{"compound": "FeGe2", "space_group": "I4/mcm, tetragonal", "system": "+4.5% shear strain between [110] and [001]", "method": "BEEF-vdW", "net magnetic moment μ [μ_B/atom]": 0.38}
{"compound": "CoCu", "space_group": "Pm-3m", "method": "mBEEF", "remark": "doubtful: the cell isn't fully relaxed", "theoretical electronic band gap [eV]": 0.00}